Simulation summary

Task: estimate the HSE result for Si₆CSn₄Ge (space group P1, #1).
Answer: energy of mixing from Si6CGe5 and Si6CSn5 in the C2 structure 23.81 meV/atom

Task: estimate the MS2 result for Si6CSn3Ge2 (space group C2) (remark: doubtful: it includes the strain energy of another functional's geometry).
Answer: energy of mixing from Si6CGe5 and Si6CSn5 in the C2 structure 56.83 meV/atom